When Hg3S2F2 (#199) is calculated with HSE06, the computed minimum direct band gap is 3.38 eV and the computed E_gap with SO coupling is 3.23 eV.